{"formula": "interstitial carbon impurity at the asymmetric Σ75 (3 4̄ 0)/(2 1̄1 10) grain boundary with 52.2° misorientation in NiAl (CsCl structure)", "case": "site ranked 14 of 108 from the most stable by a learned potential, 0.81 solute atoms per nm²", "xc": "PBEsol", "remark": "not checked against measurements; may depend on the cell's size", "E(segregated) − E(most stable site in bulk NiAl) [eV]": -1.54}